Ba1 H1 Lu1 O2 in No. 154 was studied in DFT-r2SCAN, where its band gap E$_g$ neglecting spin-orbit coupling (r2SCAN) equals 4.35 eV.

C8H12O5 in P-1 was studied in DFT-r2SCAN, where its band gap E$_g$ neglecting spin-orbit coupling (r2SCAN) equals 3.25 eV.

Within DFT-r2SCAN, Cd1 Hf1 O6 Te1 in No. 163 is found to have a band gap E$_g$ neglecting spin-orbit coupling (r2SCAN) of 2.84 eV.

Within DFT-r2SCAN, Cl9 In1 Li1 Nb3 in No. 2 is found to have a band gap E$_g$ neglecting spin-orbit coupling (r2SCAN) of 1.02 eV.